Simulation summary

HISS + transition-state theory with a kT/h prefactor predicts that dangling bond on a silicon atom with two nitrogen and one oxygen nearest neighbors, in the vicinity of the Si2N2O/Si(001) interface (3.5 Å into the amorphous Si2N2O from interface 1, total charge 0, reaction: Si• + HF → Si-F + H) (remark: one path at one site in one model; the released atom ends up bonded, not free; an end point may not be fully relaxed; not checked against measurements) has a lg(kf/s⁻¹), ZPE-corrected, at 125 °C of 1.5, a lg(kf/s⁻¹), ZPE-corrected, at 400 °C of 6.4, a log10 of the ZPE-corrected reverse rate constant in s⁻¹ at 125 °C of -6.7 and a log10 of the ZPE-corrected reverse rate constant in s⁻¹ at 400 °C of 1.5.

r²SCAN + transition-state theory with a kT/h prefactor predicts that a Si dangling bond back-bonded to three C atoms near the interface of SiO2 on the polar (0001) and (000-1) faces of 4H-SiC (0.8 Å into the 4H-SiC from interface 1, the Si face, (0001), of 4H-SiC against SiO2, total charge 0, reaction: Si-H + HF → Si-F + H2) (remark: one path at one site in one model; not checked against measurements) has a lg(kf/s⁻¹), ZPE-corrected, at 125 °C of -2.3, a lg(kf/s⁻¹), ZPE-corrected, at 400 °C of 4.1, a log10 of the ZPE-corrected reverse rate constant in s⁻¹ at 125 °C of -12.5 and a log10 of the ZPE-corrected reverse rate constant in s⁻¹ at 400 °C of -1.9.

r²SCAN+rVV10 + transition-state theory with a kT/h prefactor predicts that a Si dangling bond (backed by two Si and one Ge, a centre of the Pb family) near the interface of SiO2/Si0.75Ge0.25(001) strained to Si (0.9 Å into the Si0.75Ge0.25 from interface 1, total charge 0, reaction: Si-H + H′2 → Si-H′ + HH′) (remark: one path at one site in one model; the same calculation in HSE06 missed its lab check) has a lg(kf/s⁻¹), ZPE-corrected, at 125 °C of -18.1, a lg(kf/s⁻¹), ZPE-corrected, at 400 °C of -5.2, a log10 of the ZPE-corrected reverse rate constant in s⁻¹ at 125 °C of -16.9 and a log10 of the ZPE-corrected reverse rate constant in s⁻¹ at 400 °C of -4.5.

r²SCAN + transition-state theory with a kT/h prefactor predicts that near-interfacial V_O in an amorphous HfO2/InGa3Zn2O8 bilayer, both layers amorphous (0.9 Å into the amorphous HfO2 from interface 2, total charge +2, reaction: H in the O vacancy + H on a nearby anion → the vacancy + H2) (remark: one path at one site in one model; not checked against measurements) has a lg(kf/s⁻¹), ZPE-corrected, at 125 °C of -4.2, a lg(kf/s⁻¹), ZPE-corrected, at 400 °C of 3.0, a log10 of the ZPE-corrected reverse rate constant in s⁻¹ at 125 °C of 8.5 and a log10 of the ZPE-corrected reverse rate constant in s⁻¹ at 400 °C of 10.5.

HISS + transition-state theory with a kT/h prefactor gives a regular O atom near the interface of amorphous HfO2 on amorphous InGaZnO4 (0.1 Å into the amorphous InGaZnO4 from interface 2, total charge +1, reaction: O-H → H on another O, sought towards the channel's middle) (remark: one path at one site in one model; not checked against measurements) a lg(kf/s⁻¹), ZPE-corrected, at 125 °C of 1.9, a lg(kf/s⁻¹), ZPE-corrected, at 400 °C of 6.6, a log10 of the ZPE-corrected reverse rate constant in s⁻¹ at 125 °C of 0.4 and a log10 of the ZPE-corrected reverse rate constant in s⁻¹ at 400 °C of 5.7.

HSE06 + transition-state theory with a kT/h prefactor predicts that near-interfacial V_O in an amorphous Al2O3/InGa3Zn2O8 bilayer, both layers amorphous (4.9 Å into the amorphous InGa3Zn2O8 from interface 1, total charge 0, reaction: the O vacancy + H2 → 2 H on its cations) (remark: one path at one site in one model; not checked against measurements) has a lg(kf/s⁻¹), ZPE-corrected, at 125 °C of 3.0, a lg(kf/s⁻¹), ZPE-corrected, at 400 °C of 7.3, a log10 of the ZPE-corrected reverse rate constant in s⁻¹ at 125 °C of -0.1 and a log10 of the ZPE-corrected reverse rate constant in s⁻¹ at 400 °C of 5.5.

r²SCAN + transition-state theory with a kT/h prefactor predicts that a regular Si-O bond near the interface of SiO2 on Si(001) (0.7 Å into the amorphous SiO2 from interface 1, total charge 0, reaction: among the atoms of Si-O + H2O, a step that breaks O-H and forms Si-O and O-H) (remark: one path at one site in one model; a more direct path may be much lower; the reactants have a lower arrangement; not checked against measurements) has a lg(kf/s⁻¹), ZPE-corrected, at 125 °C of 0.4 and a lg(kf/s⁻¹), ZPE-corrected, at 400 °C of 5.7.

HISS + transition-state theory with a kT/h prefactor gives near-interfacial V_O in an amorphous Al2O3/InGaZn4O7 bilayer, both layers amorphous (0.2 Å into the amorphous Al2O3 from interface 1, total charge +1, reaction: H in the O vacancy → the vacancy + H on a nearby anion) (remark: one path at one site in one model; may include a change elsewhere in the stack; not checked against measurements) a lg(kf/s⁻¹), ZPE-corrected, at 125 °C of -5.9, a lg(kf/s⁻¹), ZPE-corrected, at 400 °C of 2.0, a log10 of the ZPE-corrected reverse rate constant in s⁻¹ at 125 °C of -1.0 and a log10 of the ZPE-corrected reverse rate constant in s⁻¹ at 400 °C of 4.9.

r²SCAN+rVV10 + transition-state theory with a kT/h prefactor predicts that an O vacancy near the interface of monoclinic-phase HfO2(001) on an amorphous SiO2 layer (6.0 Å into the amorphous SiO2 from interface 1, total charge 0, reaction: Si-Si + H2 → Si-H + H-Si) (remark: one path at one site in one model; an end point may not be fully relaxed; the path dips below its start; the reactants have a lower arrangement; not checked against measurements) has a lg(kf/s⁻¹), ZPE-corrected, at 125 °C of -18.0 and a lg(kf/s⁻¹), ZPE-corrected, at 400 °C of -5.1.

HISS + transition-state theory with a kT/h prefactor predicts that a Si dangling bond (backed by two O and one Ge) near the interface of SiO2 on Ge(001) (1.1 Å into the amorphous SiO2 from interface 2, total charge 0, reaction: Si-H → bare Si + H in a nearby bond) (remark: one path at one site in one model; a route with other bond changes is lower; the same calculation in HSE06 missed its lab check) has a lg(kf/s⁻¹), ZPE-corrected, at 125 °C of -34.3, a lg(kf/s⁻¹), ZPE-corrected, at 400 °C of -14.8, a log10 of the ZPE-corrected reverse rate constant in s⁻¹ at 125 °C of -0.1 and a log10 of the ZPE-corrected reverse rate constant in s⁻¹ at 400 °C of 5.5.

RPBE + transition-state theory with a kT/h prefactor gives a Si DB backed by three Si atoms near the Si(001)/HfSiO4 interface (0.6 Å into the Si from interface 1, the upper (001) face of Si against HfSiO4, total charge 0, reaction: Si• + H2 → Si-H + H) (remark: one path at one site in one model; the released atom ends up bonded, not free; the same calculation in HSE06 missed its lab check) a lg(kf/s⁻¹), ZPE-corrected, at 125 °C of 0.6 and a lg(kf/s⁻¹), ZPE-corrected, at 400 °C of 5.8.

r²SCAN+rVV10 + transition-state theory with a kT/h prefactor gives a Si dangling bond (backed by one Ge, one O and one Si) near the interface of HfO2/SiO2 on Si0.75Ge0.25(001) strained to Si (0.6 Å into the Si0.75Ge0.25 from interface 1, the upper (001) face of Si0.75Ge0.25 against SiO2, total charge 0, reaction: Si-H + NH3 → Si-NH2 + H2) (remark: one path at one site in one model; an end point may not be fully relaxed; not checked against measurements) a lg(kf/s⁻¹), ZPE-corrected, at 125 °C of -32.1 and a lg(kf/s⁻¹), ZPE-corrected, at 400 °C of -13.5.